## pair of neutral Ru and Hg atoms in vacuum, lowest electronic state found, positive when Hg carries the partial positive charge
scalar-relativistic r²SCAN results
dipole moment at a separation of 1.5 Å: -0.37 D
dipole moment at a separation of 1.6 Å: -0.31 D
dipole moment at a separation of 1.8 Å: -1.23 D
dipole moment at a separation of 2 Å: -1.05 D
dipole moment at a separation of 2.2 Å: -0.11 D
dipole moment at a separation of 2.4 Å: -0.02 D

## product complex for the gas-phase ligand-exchange reaction ScCl3 + AlI3 → ScCl2I + AlClI2, multiplicity = 1
ωB97X-D3(BJ) results
distance between the Al and Cl atoms that become bonded in the reaction: 2.26 Å
MBO of the Al–Cl bond that forms in the reaction: 0.68

## 4H-SiC(0001), with one H on each top Si atom, band of the Hf-Cl stretch of Cl bonded to Hf (mixed with the motion of the slab's own bonds; 2 modes per cell) at the reacting site after the step Si-H* + HfCl4 → Si-HfCl3* + HCl, 1.0 nm² cell
rev-vdW-DF2 results
remark: the product may have lower forms
d_avg of the bonds involved in the stretching mode: 2.324 Å

## amorphous In-Ga-Zn oxide (In:Ga:Zn = 1:1:2), In atom (bonded to 6 O; 2.77 Å from the defect) at interstitial H (charge -1; as a hydroxyl; nearest metals Zn at 2.4 Å, Zn at 2.5 Å, Zn at 2.6 Å, In at 2.8 Å and Zn at 3.1 Å)
r2SCAN results
remark: such values missed their lab check, which had only other elements; a learned potential made the glass; it may ionize in a larger cell; metals trap two of the electrons, and in HSE06 such forms are almost never as stable as charge +1
¹¹⁵In NQCC (C_Q): 313 MHz
quadrupolar asymmetry: 0.50

## regular carbon-carbon bond close to the polar-face 4H-SiC/SiO2 interface in model 4, 1.1 Å into the 4H-SiC from interface 1, the Si face, (0001), of 4H-SiC against SiO2, total charge +1, reaction: among the atoms of C-H-C, a step that breaks C-H and forms C-C and O-H
HISS + transition-state theory with a kT/h prefactor results
remark: one path at one site in one model; a more direct path may be much lower; not checked against measurements
base-10 logarithm of the zero-point-corrected forward rate in s⁻¹ at 125 °C: -6.2
base-10 logarithm of the zero-point-corrected forward rate in s⁻¹ at 400 °C: 1.8

## Al2O3/Al0.25Ga0.75N(0001) stack, O atom (bonded to 3 Al at 1.79 to 2.02 Å; 2.0 Å from the defect's centre; 4.1 Å into the amorphous Al2O3 from the interface at the Ga face (0001) of Al0.25Ga0.75N) at an O vacancy (charge 0; 4.8 Å into the amorphous Al2O3 from the interface at the Ga face (0001) of Al0.25Ga0.75N) in a stack
HSE06 ΔSCF results
remark: atoms' shifts narrowly missed their lab check; one small model of the interface; the glass has partly ordered; atoms move off their sites
EB(O 1s, with defect) − EB(O 1s, same atom without defect): 0.68 eV

## amorphous In-Ga-Zn oxide (In:Ga:Zn = 4:2:3), O atom (neighbours Zn at 1.86 Å (which has 4 O), Zn at 1.88 Å (4 O), In at 2.05 Å (5 O); 2.45 Å from the defect) at interstitial H (charge -1; as H on metal; nearest metals In at 1.9 Å, In at 2.1 Å, In at 3.0 Å, Zn at 3.3 Å and Ga at 3.6 Å)
HSE06 on r²SCAN geometries results
remark: such values missed their lab check; a learned potential made the glass; usually not the lowest form at this charge
¹⁷O quadrupole coupling C_Q (eQV_zz/h): 5.36 MHz
quadrupolar asymmetry: 0.34

## third transition state for Si–N bond cleavage by aqueous HF in the silicon nitride cluster model Si(NH2)2F-NHSiH3, 1 further explicit water, etchant at 1 mol/L, associative path; at this point: Si-N breaks
B3LYP-D4/C-PCM results
interatomic distance r(Si-N) for the bond to the departing group: 3.119 Å
magnitude of the imaginary wavenumber: 66 1/cm

## clean Si(100)-p(2×2) with buckled dimers, Cl atom (bonded to Si of the surface; 1.7 Å above the adsorbate-free surface's top heavy atom; one of 2 alike) of reacted InCl3 (split into In (on Si) and 3 × Cl (on Si)), adsorption density 0.85 nm⁻²
r²SCAN on r²SCAN+rVV10 geometries results
remark: other products may be lower
net Bader charge of the chlorine atom in the ground state: -0.77 e
QTAIM charge of Cl in the presence of the core hole, including the hole's charge: -0.04 e
adsorbate Bader electron gain in the core-hole state (overstates charge transfer): 0.22
max–min spread in initial-state Cl 2p3/2 chemical shifts among like atoms: 0.11 eV

## pentatitanium trisilicide (Ti5Si3) [P63/mcm], Si excess of 0.2 at.%
r²SCAN + transition-state theory with r²SCAN vibrations results
remark: this method missed its lab check on diffusion in compounds; a lower path may exist
Ea(Df.u., ∥ c, 300 °C) for net transport of whole formula units, non-tracer: 3.40 eV
base-10 logarithm of the formula-unit diffusion coefficient for net, non-tracer transport parallel to c, in cm²/s, at 100 °C: -47.8
base-10 logarithm of the formula-unit diffusion coefficient for net, non-tracer transport parallel to c, in cm²/s, at 300 °C: -31.8
base-10 logarithm of the formula-unit diffusion coefficient for net, non-tracer transport parallel to c, in cm²/s, at 400 °C: -27.3
frequency factor D0 for net mass transport of complete formula units along [001], not tracer diffusion: 0.01 cm²/s
ΔV* of the net-transport diffusivity of whole formula units (not tracer), along c: 0.81 atomic volumes

## bare rutile TiO2(110), etch step CCl4(g) → CCl2 (on 1 O) + 2 Cl (each on 1 Ti) (CCl4 breaking its C-Cl bond), 1.15 nm² cell
transition-state theory on rev-vdW-DF2//r²SCAN+rVV10 results
remark: not checked against measurements; sensitive to the slab's thickness; the saddle may be that of another motion
log10 of the reaction rate per free site (s⁻¹) from the gas at 1 Torr and 25 °C: -7.8
log10 of the reaction rate per free site (s⁻¹) from the gas at 1 Torr and 250 °C: -3.6
log10 of the reaction rate per free site (s⁻¹) from the gas at 1 Torr and 600 °C: -1.2
log10 k_ads→TS (s⁻¹) at 25 °C, adsorbed state as reactant: -5.5
log10 k_ads→TS (s⁻¹) at 250 °C, adsorbed state as reactant: 2.4
log10 k_ads→TS (s⁻¹) at 600 °C, adsorbed state as reactant: 6.7

## nitrogen dangling bond with two Si back-bond neighbors near the interface between nitrided SiO2 and Si(110), 0.2 Å from interface 2 on the Si side
HSE06 results
remark: one site in one model; the defect moves or rebonds away from this site
net spin magnetic moment in charge state +1: 0.00 μ_B
distance from the N atom to its nearest bonded neighbor, Si, in the +1 charge state: 1.689 Å
intrinsic atomic orbital charge, N atom, q = +1: -1.06 e

## CFCl⁺ + F + 2e⁻ channel in electron ionization of gaseous CF2Cl
r²SCAN-D4//ωB97X-D3(BJ) results
remark: not checked against measurements
reaction threshold energy from thermochemistry at 0 K: 14.08 eV

## H-terminated Si(001)-(2×1) except at the reaction site, reaction PH2* + H* → PH* + H2(g) (elimination from an adsorbed fragment; the group's H leaves with the other site's H, and its P atom bonds to that site) at neighbouring atoms of two dimers in one row (Ge-PH2 and Ge-H), 2.36 nm² supercell
r²SCAN+rVV10 results
remark: not checked against measurements; a spin crossing wasn't calculated
forward reaction barrier, Ea,fwd: 2.11 eV
reverse activation energy from the adsorbed products: 0.76 eV

## GaAs (F-43m) with Ge replacing 1.56% of the Ga atoms (3.4×10²⁰ cm⁻³), neutral dopants in a periodic supercell, undoped r2SCAN lattice parameters, without SOC
TASK on r²SCAN geometries results
remark: not checked against measurements
free electrons per dopant: 1

## amorphous HfO2, reaction Hf-O + H2 → Hf-H + H-O of one molecule with one Hf-O bond, at one 2 Å bond picked as typical, with the attacked Hf bonded to 5 O, and the leaving O to 4 Hf at angles of 102°, 108° and 123° to the bond
transition-state theory on r²SCAN+rVV10 results
remark: not checked against measurements; a learned potential made the glass; other bonds change too; includes the molecule's move from another atom, where it may react more easily; rough, as the saddle's unstable mode wasn't resolved; the attacked bond doesn't fully break; a higher saddle may lie on the way; no tunnelling or back reaction
log10 prefactor (s⁻¹, incl. ZPE term, 25 °C): 12.9
log10 prefactor (s⁻¹, incl. ZPE term, 400 °C): 12.8
log10 prefactor (s⁻¹, incl. ZPE term, 900 °C): 12.8